- tetragonal BaAg2Sn2(102) slab [I4/mmm]: r²SCAN surface energy σ 0.67 J m⁻²
- cubic niobium monoxide (NbO) [Pm-3m], (100) surface: r²SCAN surface energy σ 1.67 J m⁻²
- SrRuO3 [Pnma], (210) surface: r²SCAN surface energy σ 1.46 J m⁻²
- α-magnesium sulfate(011) slab: r²SCAN surface energy σ 0.62 J m⁻²
- orthorhombic Sr5Sn2As6(110) slab [Pbam]: r2SCAN+rVV10 surface energy σ 0.82 J m⁻²
- monoclinic Pt8Si2B(31-1) slab [C2/m]: r²SCAN surface energy σ 1.62 J m⁻²
- orthorhombic Tb2TeS2(100) slab [Pnma]: r²SCAN surface energy σ 0.49 J m⁻²
- rhombohedral ordered Hf0.5Zr0.5N(10-14) slab [R-3m]: GGA-PBEsol surface energy σ 1.66 J m⁻²